- Ba2IrCuS5O (space group Cm): N12 (remark: doubtful: it includes the strain energy of another functional's geometry) energy relative to the composition-weighted average of Ba2IrCuO6 and Ba2IrCuS6 in their I4/m forms 72.92 meV/atom